Simulation summary

Cr on Ga's site in Ca3Ga2P4 [C2/c] (in the growth that favours it most) was studied in r2SCAN with HSE06 band edges, where its midgap formation energy equals 0.47 eV.